Simulation summary

Task: estimate the PBEsol on HSE06 geometries result for Cd on the Ga site in GaN (charge 0, spin 1/2, about Cs symmetry, nucleus: Ga with 4 N at 1.93 to 1.94 Å, 1.94 Å from the atom with the most spin, mean of 2 alike).
Answer: e²qQ/h for ⁶⁹Ga 7.70 MHz and site spin magnetisation (Voronoi-cell integration) 0.000 electrons